Computed values

[r²SCAN] AcBiTiO6 [P-31c, no. 163]: ⟨V_Bader⟩(Bi) = 12.6 Å³, ⟨V_Bader⟩(Ac) = 22.9 Å³, ⟨V_Bader⟩(Ti) = 6.9 Å³, ⟨V_Bader⟩(O) = 15.4 Å³
[r²SCAN] U2ZrS5 [Pnma, no. 62]: U 6d PDOS per atom integrated over occupied states = 2.1, U 5f PDOS per atom integrated over occupied states = 3.1, DOS-weighted average of E − E_F over occupied U 5f states = -0.60 eV, Zr 4d PDOS per atom integrated over occupied states = 2.6, S 3p PDOS per atom integrated over occupied states = 4.5, DOS-weighted average of E − E_F over occupied S 3p states = -4.14 eV
[r²SCAN] LiHoP4O12 [C2/c, no. 15]: m*_DOS (electrons) = 0.53 m0, conduction band effective density of states N_c at 300 K = 9.6e+18 cm⁻³, energy separation between the two lowest conduction bands = 0.71 eV, hole effective mass = 19 m0, density-of-states mass m_d* for holes = 14 m0, effective valence band density of states (300 K) = 1.4e+21 cm⁻³
[r²SCAN] La2NbRh4As3 [P-4m2, no. 115]: volume = 18.8 Å3/atom
[r²SCAN] TaAlB [Cmcm]: plasma energy ħω_p = 5.12 eV, RMS Fermi velocity = 6.18 ×10⁵ m/s, electrical resistivity times electron MFP = 12.4 ×10⁻¹⁶ Ω m², lowest Drude plasma frequency = 2.99 eV, maximum plasma frequency = 6.15 eV, ρλ along the most favorable axis = 9.19 ×10⁻¹⁶ Ω m²
[r²SCAN shifted to the HSE06 gap] PrC6N9 [Cmcm, no. 63]: n (E ∥ a, λ = 589 nm) = 2.21, refractive index along the b axis at 589 nm = 1.58, RI at 589 nm (along c) = 1.62
[r²SCAN] YMn3Si2 [C2/m, no. 12]: maximum spin moment within an atomic sphere = 3.21 μ_B
[r²SCAN+rVV10] CsNpTiS4 [P-1]: magnetic moment per atom = 0.00 μB/atom
[r²SCAN+rVV10] KTcCl3 [C2/c]: elastic stiffness C11 = 38.7 GPa, elastic stiffness C12 = 14.6 GPa, elastic stiffness C13 = 9.5 GPa, elastic stiffness C22 = 47.9 GPa, elastic stiffness C23 = 14.7 GPa, elastic stiffness C33 = 46.6 GPa
[r²SCAN+rVV10 shifted to the HSE06 gap] SrCaMgSbP [Cmc21, no. 36]: theoretical offset of the absorption onset above the band gap = 0.11 eV, absorption threshold for vertical transitions at α = 10 μm⁻¹ = 2.45 eV, linear absorption coefficient (direct transitions, 589 nm) = 5.9 per μm, ideal solar cell efficiency η (thickness L = 0.5 μm, direct absorption) = 26.5 %
[r²SCAN+U] CaFe(SO4)2 [C2/m]: m*_DOS (electrons) = 25 m0, conduction band effective density of states N_c at 300 K = 3.2e+21 cm⁻³, spacing of the two lowest conduction bands in the spin channel of the CBM = 0.08 eV, hole effective mass = 13 m0, density-of-states mass m_d* for holes = 13 m0, effective valence band density of states (300 K) = 1.2e+21 cm⁻³
[HSE] Fe3AuN [Pm-3m]: theoretical band gap E_g = 0.00 eV